Computed values

Q: What does TM give for FeCSi [C2/m] (no spin)?
A: The density of states within about 0.4 eV of the Fermi level is 0.571 states/eV per atom.

Task: estimate the DFT (PBEsol) result for Al5IrNi3Ru [P-1] (P-1 chemical order, 33% hetero-pairs).
Answer: density of states within about 0.4 eV of the Fermi level 0.542 states/eV per atom and energy relative to the Cm order 1.001 meV/atom